{"formula": "barium tin oxide BaSn2O3", "sg": "C2/c", "xc": "DFT (r2SCAN)", "mean atomic volume [Å3/atom]": 21}